DFT results

Q: What does r²SCAN give for an In atom (bonded to 5 O; 2.72 Å from the defect) at interstitial H (charge -1; as H on metal; nearest metals In at 2.1 Å, In at 2.1 Å, Zn at 2.7 Å, Ga at 2.7 Å and In at 2.7 Å) in InGaZnO4 (amorphous) (remark: not checked against measurements; a learned potential made the glass; usually not the lowest form at this charge; without the cell's charged background, about 0.2 eV higher per unit of positive charge; with the core hole its sign may differ)?
A: The initial-state In 1s core-level binding energy shift relative to the In average in the defect-free film is -0.28 eV and the initial-state In 1s core-level binding energy shift relative to the same atom in the defect-free structure is -0.15 eV.